First-principles data

Crystal	Symmetry	Case	observed	Method	Remark	Result
GaInNSb	R3m	(11-20) surface, 3.9 Å thick layer	-	PET-MAD-S 1.6 (machine-learned potential)	-	specific surface energy 0.29 J/m^2
CuNi	P-6m2	-	-	PBEsol	-	average volume per atom 10.8 Å³/atom
PbSnTe3	R3m	(11-20) surface, 8.7 Å film	-	PBE	-	CBM depth below vacuum 4.18 eV
O2Si	C2/c	Ge_Si defect, 1-in-12 replacement	-	r²SCAN	doubtful	substitution energy E_sub 4.00 eV
chalcopyrite CdP2Sn	-	(110) surface, 6.3 Å thick layer	bulk CdP2Sn (chalcopyrite, I-42d): band gap = 1.17 eV	PBEsol	-	calculated E_gap 0.42 eV
CsFeSe2	Immm	-	-	LDA	-	density of states N(E) averaged over approximately EF ± 0.4 eV 0.668 states/eV per atom; largest local spin magnetic moment μ_spin 2.366 Bohr magnetons
3R-NbS2	R3m	two-dimensional (2D) nanosheet, 2-layer stack	-	MS2	-	density of states N(E) averaged over approximately EF ± 0.2 eV 0.845 states/eV per atom
NbO6Sr2Ti	I4/m	-	-	r²SCAN	-	calculated E_gap 0.00 eV